Simulation summary

Q: What does GGA-PBEsol give for the (100) surface plane of tetragonal RhPt2Zn intermetallic (space group I4/mmm, #139) (t_film = 5.8 Å)?
A: The work function is 5.28 eV.